Calculated properties

AuF5Mg (P-1, #2), temperature: 300, mass of: Au, mass: 24.3 by Boltzmann equation in r2SCAN, with Au's mass set to 24.3 -> off-diagonal share of the phonon thermal conductivity at 300 K from r2SCAN Boltzmann transport with one atomic species assigned a different mass 8.07 %, 4-phonon to total scattering rate ratio τ_4ph⁻¹/τ_tot⁻¹ for heat-carrying modes with one element's mass rescaled (phonon BTE, r2SCAN, 300 K) 14.3 %, phonon mean free path at 50% cumulative lattice thermal conductivity at 300 K (BTE, r2SCAN, one element's mass changed) 7.7 nm, a-axis lattice thermal conductivity κ_lat at 300 K with mass substitution on one element (r2SCAN, phonon BTE) 5.78 W m-1 K-1, r2SCAN lattice thermal conductivity κ_lat in the b direction at 300 K from the Boltzmann transport equation with one element's mass altered 4.55 W m-1 K-1, phonon thermal conductivity in the c direction at 300 K from the BTE with r2SCAN force constants and one element assigned a different mass 4.24 W m-1 K-1
chalcopyrite As2SiZn (I-42d, #122), temperature: 300, mass of: Zn, mass: 9.0 by Boltzmann equation in r2SCAN, with Zn's mass set to 9 -> off-diagonal share of the phonon thermal conductivity at 300 K from r2SCAN Boltzmann transport with one atomic species assigned a different mass 0.49 %, 4-phonon to total scattering rate ratio τ_4ph⁻¹/τ_tot⁻¹ for heat-carrying modes with one element's mass rescaled (phonon BTE, r2SCAN, 300 K) 17.0 %, phonon mean free path at 50% cumulative lattice thermal conductivity at 300 K (BTE, r2SCAN, one element's mass changed) 351.6 nm, a-axis lattice thermal conductivity κ_lat at 300 K with mass substitution on one element (r2SCAN, phonon BTE) 64.66 W m-1 K-1, r2SCAN lattice thermal conductivity κ_lat in the b direction at 300 K from the Boltzmann transport equation with one element's mass altered 64.66 W m-1 K-1, phonon thermal conductivity in the c direction at 300 K from the BTE with r2SCAN force constants and one element assigned a different mass 69.47 W m-1 K-1
Cu2HgS3SeSi (Cm, #8), temperature: 300, mass of: Hg, mass: 24.3 by Boltzmann equation in r2SCAN, with Hg's mass set to 24.3 -> off-diagonal share of the phonon thermal conductivity at 300 K from r2SCAN Boltzmann transport with one atomic species assigned a different mass 7.11 %, 4-phonon to total scattering rate ratio τ_4ph⁻¹/τ_tot⁻¹ for heat-carrying modes with one element's mass rescaled (phonon BTE, r2SCAN, 300 K) 19.3 %, phonon mean free path at 50% cumulative lattice thermal conductivity at 300 K (BTE, r2SCAN, one element's mass changed) 59.4 nm, a-axis lattice thermal conductivity κ_lat at 300 K with mass substitution on one element (r2SCAN, phonon BTE) 2.67 W m-1 K-1, r2SCAN lattice thermal conductivity κ_lat in the b direction at 300 K from the Boltzmann transport equation with one element's mass altered 2.76 W m-1 K-1, phonon thermal conductivity in the c direction at 300 K from the BTE with r2SCAN force constants and one element assigned a different mass 2.01 W m-1 K-1
Li2O2Pt (Immm, #71), temperature: 300, mass of: Li, mass: 23.0 by Boltzmann equation in r2SCAN, with Li's mass set to 23 -> off-diagonal share of the phonon thermal conductivity at 300 K from r2SCAN Boltzmann transport with one atomic species assigned a different mass 2.34 %, 4-phonon to total scattering rate ratio τ_4ph⁻¹/τ_tot⁻¹ for heat-carrying modes with one element's mass rescaled (phonon BTE, r2SCAN, 300 K) 19.3 %, phonon mean free path at 50% cumulative lattice thermal conductivity at 300 K (BTE, r2SCAN, one element's mass changed) 16.6 nm, a-axis lattice thermal conductivity κ_lat at 300 K with mass substitution on one element (r2SCAN, phonon BTE) 16.01 W m-1 K-1, r2SCAN lattice thermal conductivity κ_lat in the b direction at 300 K from the Boltzmann transport equation with one element's mass altered 8.32 W m-1 K-1, phonon thermal conductivity in the c direction at 300 K from the BTE with r2SCAN force constants and one element assigned a different mass 6.57 W m-1 K-1
alpha-O6SrTa2, temperature: 300, mass of: Sr, mass: 20.0 by Boltzmann equation in r2SCAN, with Sr's mass set to 20 -> off-diagonal share of the phonon thermal conductivity at 300 K from r2SCAN Boltzmann transport with one atomic species assigned a different mass 8.95 %, 4-phonon to total scattering rate ratio τ_4ph⁻¹/τ_tot⁻¹ for heat-carrying modes with one element's mass rescaled (phonon BTE, r2SCAN, 300 K) 5.5 %, phonon mean free path at 50% cumulative lattice thermal conductivity at 300 K (BTE, r2SCAN, one element's mass changed) 22.3 nm, a-axis lattice thermal conductivity κ_lat at 300 K with mass substitution on one element (r2SCAN, phonon BTE) 4.31 W m-1 K-1, r2SCAN lattice thermal conductivity κ_lat in the b direction at 300 K from the Boltzmann transport equation with one element's mass altered 10.62 W m-1 K-1, phonon thermal conductivity in the c direction at 300 K from the BTE with r2SCAN force constants and one element assigned a different mass 3.79 W m-1 K-1
ordered Mg0.25Cd0.75Se (P-43m, #215), temperature: 300, mass of: Cd, mass: 200.6 by Boltzmann equation in r2SCAN+rVV10, with Cd's mass set to 200.6 -> off-diagonal share of the phonon thermal conductivity at 300 K from r2SCAN Boltzmann transport with one atomic species assigned a different mass 3.00 %, 4-phonon to total scattering rate ratio τ_4ph⁻¹/τ_tot⁻¹ for heat-carrying modes with one element's mass rescaled (phonon BTE, r2SCAN, 300 K) 32.0 %, phonon mean free path at 50% cumulative lattice thermal conductivity at 300 K (BTE, r2SCAN, one element's mass changed) 112.8 nm, a-axis lattice thermal conductivity κ_lat at 300 K with mass substitution on one element (r2SCAN, phonon BTE) 4.01 W m-1 K-1, r2SCAN lattice thermal conductivity κ_lat in the b direction at 300 K from the Boltzmann transport equation with one element's mass altered 4.01 W m-1 K-1, phonon thermal conductivity in the c direction at 300 K from the BTE with r2SCAN force constants and one element assigned a different mass 4.01 W m-1 K-1
MgZrO3 (R-3), temperature: 300, mass of: Mg, mass: 91.2 by Boltzmann equation in r2SCAN, with Mg's mass set to 91.2 -> off-diagonal share of the phonon thermal conductivity at 300 K from r2SCAN Boltzmann transport with one atomic species assigned a different mass 4.60 %, 4-phonon to total scattering rate ratio τ_4ph⁻¹/τ_tot⁻¹ for heat-carrying modes with one element's mass rescaled (phonon BTE, r2SCAN, 300 K) 5.5 %, phonon mean free path at 50% cumulative lattice thermal conductivity at 300 K (BTE, r2SCAN, one element's mass changed) 66.6 nm, a-axis lattice thermal conductivity κ_lat at 300 K with mass substitution on one element (r2SCAN, phonon BTE) 8.20 W m-1 K-1, r2SCAN lattice thermal conductivity κ_lat in the b direction at 300 K from the Boltzmann transport equation with one element's mass altered 8.20 W m-1 K-1, phonon thermal conductivity in the c direction at 300 K from the BTE with r2SCAN force constants and one element assigned a different mass 8.26 W m-1 K-1
Zn2ScSbO6 (R3), temperature: 300, mass of: Zn, mass: 24.3 by Boltzmann equation in r2SCAN, with Zn's mass set to 24.3 -> off-diagonal share of the phonon thermal conductivity at 300 K from r2SCAN Boltzmann transport with one atomic species assigned a different mass 9.15 %, 4-phonon to total scattering rate ratio τ_4ph⁻¹/τ_tot⁻¹ for heat-carrying modes with one element's mass rescaled (phonon BTE, r2SCAN, 300 K) 12.9 %, phonon mean free path at 50% cumulative lattice thermal conductivity at 300 K (BTE, r2SCAN, one element's mass changed) 36.1 nm, a-axis lattice thermal conductivity κ_lat at 300 K with mass substitution on one element (r2SCAN, phonon BTE) 6.09 W m-1 K-1, r2SCAN lattice thermal conductivity κ_lat in the b direction at 300 K from the Boltzmann transport equation with one element's mass altered 6.09 W m-1 K-1, phonon thermal conductivity in the c direction at 300 K from the BTE with r2SCAN force constants and one element assigned a different mass 5.67 W m-1 K-1
AgCuGaInTe4 (I-4, #82), temperature: 300, mass of: Cu, mass: 107.9 by Boltzmann equation in r2SCAN, with Cu's mass set to 107.9 -> off-diagonal share of the phonon thermal conductivity at 300 K from r2SCAN Boltzmann transport with one atomic species assigned a different mass 2.17 %, 4-phonon to total scattering rate ratio τ_4ph⁻¹/τ_tot⁻¹ for heat-carrying modes with one element's mass rescaled (phonon BTE, r2SCAN, 300 K) 19.5 %, phonon mean free path at 50% cumulative lattice thermal conductivity at 300 K (BTE, r2SCAN, one element's mass changed) 185.4 nm, a-axis lattice thermal conductivity κ_lat at 300 K with mass substitution on one element (r2SCAN, phonon BTE) 3.43 W m-1 K-1, r2SCAN lattice thermal conductivity κ_lat in the b direction at 300 K from the Boltzmann transport equation with one element's mass altered 3.43 W m-1 K-1, phonon thermal conductivity in the c direction at 300 K from the BTE with r2SCAN force constants and one element assigned a different mass 3.20 W m-1 K-1
GaNbO4 (C2/m, #12), temperature: 300, mass of: Ga, mass: 27.0 by Boltzmann equation in r2SCAN, with Ga's mass set to 27 -> off-diagonal share of the phonon thermal conductivity at 300 K from r2SCAN Boltzmann transport with one atomic species assigned a different mass 5.08 %, 4-phonon to total scattering rate ratio τ_4ph⁻¹/τ_tot⁻¹ for heat-carrying modes with one element's mass rescaled (phonon BTE, r2SCAN, 300 K) 6.3 %, phonon mean free path at 50% cumulative lattice thermal conductivity at 300 K (BTE, r2SCAN, one element's mass changed) 63.2 nm, a-axis lattice thermal conductivity κ_lat at 300 K with mass substitution on one element (r2SCAN, phonon BTE) 8.15 W m-1 K-1, r2SCAN lattice thermal conductivity κ_lat in the b direction at 300 K from the Boltzmann transport equation with one element's mass altered 12.88 W m-1 K-1, phonon thermal conductivity in the c direction at 300 K from the BTE with r2SCAN force constants and one element assigned a different mass 9.56 W m-1 K-1
Ca3GeN3 (R-3), temperature: 300, mass of: Ge, mass: 28.1 by Boltzmann equation in r2SCAN, with Ge's mass set to 28.1 -> off-diagonal share of the phonon thermal conductivity at 300 K from r2SCAN Boltzmann transport with one atomic species assigned a different mass 5.49 %, 4-phonon to total scattering rate ratio τ_4ph⁻¹/τ_tot⁻¹ for heat-carrying modes with one element's mass rescaled (phonon BTE, r2SCAN, 300 K) 4.5 %, phonon mean free path at 50% cumulative lattice thermal conductivity at 300 K (BTE, r2SCAN, one element's mass changed) 48.2 nm, a-axis lattice thermal conductivity κ_lat at 300 K with mass substitution on one element (r2SCAN, phonon BTE) 7.07 W m-1 K-1, r2SCAN lattice thermal conductivity κ_lat in the b direction at 300 K from the Boltzmann transport equation with one element's mass altered 7.07 W m-1 K-1, phonon thermal conductivity in the c direction at 300 K from the BTE with r2SCAN force constants and one element assigned a different mass 6.26 W m-1 K-1
La3GaO6 (Cmc21), temperature: 300, mass of: Ga, mass: 300.0 by Boltzmann equation in r2SCAN, with Ga's mass set to 300 -> off-diagonal share of the phonon thermal conductivity at 300 K from r2SCAN Boltzmann transport with one atomic species assigned a different mass 11.39 %, 4-phonon to total scattering rate ratio τ_4ph⁻¹/τ_tot⁻¹ for heat-carrying modes with one element's mass rescaled (phonon BTE, r2SCAN, 300 K) 5.3 %, phonon mean free path at 50% cumulative lattice thermal conductivity at 300 K (BTE, r2SCAN, one element's mass changed) 48.4 nm, a-axis lattice thermal conductivity κ_lat at 300 K with mass substitution on one element (r2SCAN, phonon BTE) 3.09 W m-1 K-1, r2SCAN lattice thermal conductivity κ_lat in the b direction at 300 K from the Boltzmann transport equation with one element's mass altered 2.34 W m-1 K-1, phonon thermal conductivity in the c direction at 300 K from the BTE with r2SCAN force constants and one element assigned a different mass 3.81 W m-1 K-1